With DFT-r2SCAN, we obtain for YbNiAl2 [Cmcm, No. 63] a calculated band gap Eg of 0.00 eV.
With r²SCAN+U, we obtain for orthorhombic perovskite ScVO3 a density ρ of 4.62 g/cm³ and a formation energy with respect to competing phases of 35 meV/atom.
Calculations on yttrium oxytelluride [I4/mmm, No. 139] with r²SCAN+rVV10 yield a rigidity modulus of 45 GPa and a Young's modulus E of 116 GPa.
With r²SCAN+rVV10, we obtain for a (10-14) slab of Sc2BiTe [R-3m, No. 166] an E_surf of 0.59 J/m².
Calculations on Gd2Pd2In [P4/mbm, No. 127] with DFT-r2SCAN yield a magnetic moment of 0.00 μ_B/atom.
Calculations on Co2ZrSn [P4/mmm] with DFT-r2SCAN yield a formation enthalpy of -0.17 eV atom⁻¹.
Calculations on LaPt3Ga2 [P6/mmm, No. 191] with r²SCAN with the RPA's correction yield a mean energy of a vacancy set including the random-phase approximation correction of 1.12 eV.
With DFT-r2SCAN, we obtain for Er3S4 [Cmmm, No. 65] (remark: 4f moments left out) a magnetic moment of 0.00 μ_B/atom.
With the study of a defect (r²SCAN, along one configuration coordinate), we obtain for Ru on Cu's site in Cu6Zn3Sn3Se4S8 [Cm] a FWHM of the defect emission band at room temperature of 0.16 eV.
With DFT-r2SCAN, we obtain for Ag2MgSiTe4 [I-42m, No. 121] an average volume per atom of 31.3 Å³ per atom.
Calculations on GeVTe6 [C2, No. 5] with DFT-r2SCAN yield a density ρ of 5.07 g/cm³, a formation energy with respect to competing phases of 265 meV/atom, a cohesive energy of 2.73 eV atom⁻¹ and a DOS(EF) of 0.03 per eV per atom.
Calculations on a (100) slab of Sc5Si4 [Cmce, No. 64] with DFT-r2SCAN yield an E_surf of 1.23 J/m².
With DFT-r2SCAN, we obtain for ZrNiAl-type GdPdAl a bulk modulus B0 of 97 GPa.
With r²SCANh, we obtain for Ag8SnAs7Se16 [P-1, No. 2] a density ρ of 6.34 g/cm³ and a formation energy with respect to competing phases of 82 meV/atom.
Calculations on Mg2Ga2SeS4 [P-3m1] with DFT-r2SCAN yield a r2SCAN high-frequency relative permittivity of 5.42.
Calculations on a (100) slab of ZrFe3Ge2 [Pmmn, No. 59] with DFT-r2SCAN yield an E_surf of 1.89 J/m².
With DFT-r2SCAN, we obtain for TbTiPH [P4/nmm] (remark: 4f moments left out; the magnetic order is undecided) a highest magnetic moment on any atom of 0.09 μ_B, a μ0M of 0.00 T, a Fermi-level spin polarization magnitude of 0.00 % and a min(E_non-FM) − EFM of -1.5 meV per magnetic atom.
Calculations on Ag8Ga7SbSe8S8 [P1, No. 1] with r²SCANh yield a calculated band gap Eg of 1.75 eV.
With the study of doping limits (r²SCAN+rVV10, against HSE06's band edges), we obtain for ordered In0.75Ga0.25P [I-42m, No. 121] a Fermi-level limit for hole doping, measured upward from the top of the valence band of -0.41 eV and an n-type dopability limit below the conduction-band minimum (CBM) of -0.553 eV.
With DFT-r2SCAN, we obtain for FeB-type EuCu a magnetic moment of 3.68 μ_B/atom.
With r²SCAN+rVV10, we obtain for a (001) slab of CaFeC [P4/nmm, No. 129] a work function Φ of 3.69 eV.
Calculations on CuAl2-type iron digermanide (elements: metals) with DFT-r2SCAN yield a lowest antisite pair formation energy of 2.84 eV.
With r²SCAN+U, we obtain for the Ag interstitial (Ag_i) in BaDyFe4O7 [P1, No. 1] (remark: with the framework broken) a single-atom silver binding energy in the host of -3.00 eV.
With DFT-r2SCAN, we obtain for D022-TiGa3 [I4/mmm] an elongation of the Wulff shape of 1.09, a flatness of the Wulff construction of 1, a Wulff area ratio A_{hkl}/A_total for the dominant form of 35 %, a ⟨γ⟩_Wulff of 1.41 J/m², a nanoparticle formation energy (size 5 nm) of -0.228 eV atom⁻¹ and a sphericity of the Wulff shape of 0.96.
Calculations on a (001) slab of YAgBi2 [P4/nmm, No. 129] with RPBE (remark: on the Y side of (001), O next to Y, H to Bi and Y) yield a DFT-RPBE H2O dissociation barrier starting from the gas-phase molecule of 0.24 eV, a RPBE energy barrier for H2O dissociation from the molecularly adsorbed state of 0.84 eV, a RPBE transition-state energy for H2O dissociation of 0.24 eV and a final-state energy EFS for H2O dissociation (adjacent fragments, RPBE) of -0.35 eV.
With DFT-r2SCAN, we obtain for Ca9Sn3O2 [P-3m1] a density ρ of 3.56 g/cm³, a formation energy with respect to competing phases of 20 meV/atom and a cohesive energy of 3.88 eV atom⁻¹.
With DFT-r2SCAN, we obtain for Cu24Al7Si [Imm2, No. 44] a rigidity modulus of 56 GPa and a Young's modulus E of 151 GPa.
With DFT-r2SCAN, we obtain for Ca2Sn3O8 [C2/m, No. 12] an Eb (hydrogenic donor) of 83.4 meV, a donor Bohr radius of 9.7 angstrom and a static dielectric constant for point-charge screening of 9.0.
Calculations on a (100) slab of Ruddlesden-Popper SrLa2Al2O7 [I4/mmm, No. 139] with the study of adsorption in HSE06 (starting from r²SCAN's structures) yield a fluorine adsorption energy calculated with the HSE06 hybrid functional of 0.564 eV.
Calculations on a (011) slab of Rb2AgVSe4 [Fddd, No. 70] with r²SCAN+rVV10 yield an E_surf of 0.23 J/m².
Calculations on RbKMn2Ga4(PO4)6·4H2O [C2] with r²SCAN+U yield an average volume per atom of 11.7 Å³ per atom.
With DFT-HSE06, we obtain for MgBeO2 [I-42d, No. 122] a calculated minimum vertical gap between the valence and conduction bands of 6.51 eV.